Computed values

ωB97X-D3(BJ) predicts that gaseous Y(iPr)Cl2 (name: dichloro(isopropyl)yttrium) has a ZPE of 2.550 eV.
ωB97X-D3(BJ) predicts that gaseous Co(EtCp)F⁺ (triplet, cation of: (ethylcyclopentadienyl)fluorocobalt) (remark: a ground state's spin is unsure) has a ZPE of 3.865 eV.
ωB97X-D3(BJ) gives gaseous YCl3(py) (name: trichloro(pyridine)yttrium) a ZPE of 2.581 eV.
ωB97X-D3(BJ) gives gaseous SiCl3(iPr-amd)⁻ (doublet, anion of: trichloro(N,N'-diisopropylacetamidinato)silane) a ZPE of 6.804 eV.
ωB97X-D3(BJ) predicts that gaseous PCl2(NiPr2) (name: dichloro(diisopropylamino)phosphine) has a ZPE of 5.476 eV.
ωB97X-D3(BJ) gives gaseous NbO(OH)(OiPr)2⁺ (doublet, cation of: hydroxodiisopropoxooxoniobium) a ZPE of 5.766 eV.
ωB97X-D3(BJ) predicts that gaseous NiH(dmamp)⁺ (doublet, cation of: (1-dimethylamino-2-methyl-2-propoxo)hydridonickel) has a ZPE of 5.685 eV.
ωB97X-D3(BJ) predicts that gaseous Zn(dmp)2 (name: bis(3-dimethylaminopropyl)zinc) has a ZPE of 9.183 eV.
ωB97X-D3(BJ) gives gaseous SeMe(NHtBu)⁻ (doublet, in loosely held pieces, anion of: (tert-butylamido)(methyl)selenium) (remark: the ion is at best metastable) a ZPE of 4.686 eV.
ωB97X-D3(BJ) predicts that gaseous Cu(NH3)⁻ (singlet, in loosely held pieces, anion of: amminecopper) has a ZPE of 0.959 eV, a lowest harmonic wavenumber ν̃_min of 66 cm-1 and a highest harmonic vibrational frequency of 3588 cm-1.
ωB97X-D3(BJ) predicts that gaseous P(NHMe)3⁺ (doublet, cation of: tris(methylamino)phosphine) has a ZPE of 4.547 eV.
ωB97X-D3(BJ) gives gaseous Co(CO)2(NO)(py) (name: dicarbonyl(nitrosyl)(pyridine)cobalt) a ZPE of 3.124 eV.